Simulation summary

1. H-terminated Si(110) except at the reaction site, reaction SiCl4(g) → SiCl3* + Cl* (dissociative adsorption) at two top atoms that surface each other across a trough (bare Si and bare Si), surface supercell of 1.25 nm²: HSE06-D3(BJ)//r2SCAN+rVV10 (remark: r2SCAN+rVV10 missed its lab check on barriers) activation barrier relative to the adsorbed state 0.59 eV, transition-state energy relative to the separated reactants 0.11 eV, backward reaction barrier 2.60 eV, overall reaction barrier, maximum energy rise from any state to a subsequent state 0.59 eV
2. clean TiN(100), reaction InMe3 → C3H8In* + H* (by C-H scission, with the H going to the surface's N; InMe3 = trimethylindium), supercell area of 1.16 nm²: optB88-vdW//r2SCAN+rVV10 (remark: r2SCAN+rVV10 missed its lab check on barriers) activation energy from the adsorbed state 1.31 eV, transition-state energy relative to the separated reactants 0.04 eV
3. Si(001)-(2×1) with no spectator adsorbates around the reaction site, reaction CH3* + H* → CH4(g) (recombinative desorption) at the two atoms of one dimer (Ge-CH3 and Ge-H), surface supercell of 2.36 nm²: r2SCAN+rVV10 (remark: this method missed its lab check on barriers; a higher saddle may lie on the way; other bonds change too; the surface rearranged as it relaxed) activation barrier 2.23 eV, reverse activation barrier measured from the adsorbed final state 1.44 eV
4. α-quartz SiO2(0001) slab terminated with 9.7 fluorine atoms per nm², etch step (*O)SiF3 + HF(g) + HF(g) → *OH + HF(g) + SiF4(g) (HF breaking the last Si-O back bond, with a second HF as the proton's relay; once the site has reacted with 1 HF), in-plane cell area of 1.44 nm²: HSE06-D3(BJ)//r2SCAN+rVV10 with a ωB97M-V cluster correction (remark: r2SCAN+rVV10 missed its lab check on barriers; a higher saddle may lie on the way; a lower adsorbed state, with the proton already passed, may exist; the saddle covers only a later part of the step) activation barrier relative to the adsorbed reactants 1.38 eV
5. β-Si3N4(0001) terminated with 6.0 NH2 and 6.0 NH groups per nm², reaction N-W(NtBu)2(NMe2)* + NH3 → N-W(NtBu)2(NH2)* + HNMe2 (co-reactant's ligand exchange; following N-H* + W(NtBu)2(NMe2)2 → N-W(NtBu)2(NMe2)* + HNMe2; the grafted W is bonded to one NH of the surface), surface supercell of 1.50 nm²: RPBE//r2SCAN+rVV10 (remark: r2SCAN+rVV10 missed its lab check on barriers) activation barrier relative to the adsorbed state 0.94 eV, transition-state energy relative to the separated reactants 1.37 eV, reverse activation barrier measured from the adsorbed final state 0.61 eV, overall barrier height, largest energy difference between any state and a later, higher one, counting desorption 1.37 eV